Crystal; Symmetry; System; Method; Result
Cd3Zn2S3Se2; R3m; -1.5% uniaxial strain along [1-100]; PBEsol; "hole effective mass (harmonic mean over directions) 0.247 mₑ; energy relative to the unstrained structure 1.089 meV/atom; uniaxial stress (tension positive) -0.868 GPa"
LaCeH6; R-3m; +3% isotropic strain within the (11-20) plane; MACE-MPA-0 (machine-learned potential); atomic volume 11 Å3/atom
Mn2AuGe; P4/mmm; -; LDA; net spin moment 0.0 μB/atom
NiCoAl; F-43m; -; EAM (force field); "G_Hill 11.40 GPa; Hill-averaged Young's modulus 33.13 GPa; Poisson's ratio (Hill) 0.453; polycrystalline longitudinal elastic wave velocity v_l 5.044 km/s; polycrystalline transverse sound velocity 1.474 km/s; elastic Debye temperature θ_D 201.7 K"